rev-vdW-DF2 predicts that PbSiCSn (space group R3m) has a formation energy per atom of 0.44 eV/atom.

DFT (r2SCAN) gives HfTiV2O8 (space group P2) (remark: doubtful: it includes the strain energy of another functional's geometry) a formation energy per atom of -3.08 eV/atom.

PW91 predicts that HfNbO4 (space group P-4m2, tetragonal) (remark: doubtful: it includes the strain energy of another functional's geometry) has a formation energy per atom of -2.92 eV/atom.

TPSS predicts that corundum-type Mg4Ta2O9 has a formation energy per atom of -2.89 eV/atom.

WC gives YInAl2N4 (space group R3m, rhombohedral) (remark: doubtful: it includes the strain energy of another functional's geometry) a formation energy per atom of -1.10 eV/atom.

SevenNet-l3i5+D3(BJ) (machine-learned potential) gives In6TeSe2S3 (space group Cm, monoclinic) a formation energy per atom of -0.50 eV/atom.

DFT-PBEsol predicts that TaNbS5 (space group Amm2, orthorhombic) has a formation energy per atom of -0.64 eV/atom.

DFT-PBEsol predicts that ordered Ba0.5Sr0.5HfAu2Bi2 (space group R3m, rhombohedral) has a formation energy per atom of -0.38 eV/atom.

r²SCAN+SOC gives W3Si (space group P42/nbc, tetragonal) (remark: doubtful: it includes the strain energy of another functional's geometry) a formation energy per atom of -0.03 eV/atom.

DFT-PBE gives CsPbClBr2 (space group P4/mmm, tetragonal) (remark: doubtful: it includes the strain energy of another functional's geometry) a formation energy per atom of -1.41 eV/atom.

MACE-MPA-0+D3(BJ) (machine-learned potential) gives ScAlO3 (space group R3c) a formation energy per atom of -3.48 eV/atom.

PBE+U predicts that ScCd3MnO6 (space group R-3c, rhombohedral) has a formation energy per atom of -1.90 eV/atom.

DFT-PBE gives TiIn3O6 (space group R3) a formation energy per atom of -1.86 eV/atom.

AM05 gives CuMnCl4 (space group Cmmm, orthorhombic) (remark: doubtful: it relaxed to a cell whose proportions differ from the given one's by over 8%) a formation energy per atom of -0.71 eV/atom.

PET-OMAD-S (machine-learned potential) predicts that TiHfCN (space group Cm, monoclinic) has a formation energy per atom of -1.48 eV/atom.

r²SCAN+rVV10 predicts that Ca3ZrSn2O9 (space group Cmmm, orthorhombic) (remark: doubtful: it includes the strain energy of another functional's geometry) has a formation energy per atom of -2.80 eV/atom.